* BaSc₂Ti₃Ru₄(001) surface (P4/nmm, tetragonal): r2SCAN work function 2.52 eV
* K₂VO₂(PO₄) (Cc, monoclinic): PBEsol computed least direct gap 3.29 eV
* LuRuGa3 (Pm-3m), interstitial H: r2SCAN binding energy of one added H atom -0.34 eV, volume that one added H atom takes up 3.1 Å³, change of the cell's net moment with one H atom added 0.00 μB
* Ac₂Pd₂Hg (Cmmm, orthorhombic): r²SCAN+rVV10 density 10.79 g/cm³, energy above competing phases -9 meV/atom, cohesive energy 4.26 eV/atom, states at Fermi level 0.57 per eV per atom
* Rb₂Ta₃S₆ (P-62m, hexagonal), without spin polarization: r²SCAN+rVV10 density 6.22 g/cm³, cohesive energy 5.51 eV/atom, states at Fermi level 0.27 per eV per atom
* TlBO2 (Cmc21): r²SCAN+rVV10 net moment 0.00 μB/atom
* La₂Ru₂Al (C2/c, monoclinic): r2SCAN volume 22.3 Å³/atom
* CsAgCu₂S₂ (C2/m, monoclinic): HSE06 computed least direct gap 3.01 eV